Simulation summary

[r2SCAN+rVV10] BrCaGe (space group R-3m): electron mass (in the ab plane) = 0.19 m_e, electron mass (along c) = 19 m_e
[r2SCAN] K4ZnU3N8 (space group R-3m): electron mass (in the ab plane) = 2.2 m_e, electron mass (along c) = 3.6 m_e
[r2SCAN] AgBe2F6K (space group C2/c): electron mass (along c) = 0.76 m_e, electron mass (along b) = 0.94 m_e, electron mass (along a) = 0.97 m_e
[r2SCAN+rVV10] C14H15N3O5S2 (space group P1): electron mass (at 3° from a) = 4.1 m_e, electron mass (at 7° from b) = 24 m_e
[r2SCAN] Gd2S5U (space group Pnma): electron mass (along b) = 0.89 m_e, electron mass (along a) = 1.1 m_e, electron mass (along c) = 1.5 m_e
[r2SCAN+rVV10] C9H8N2O (space group P-1): electron mass (at 10° from [1−10]) = 3.4 m_e, electron mass (at 24° from [110]) = 5.6 m_e, electron mass (at 5° from the normal to the ab plane) = 18 m_e
[r2SCAN] ErS2 (space group P21/c): electron mass (along c) = 0.31 m_e, electron mass (along b) = 0.32 m_e, electron mass (along a) = 0.55 m_e
[r2SCAN] K2MgRuH6 (space group P-3m1): electron mass (in the ab plane) = 1.1 m_e, electron mass (along c) = 0.77 m_e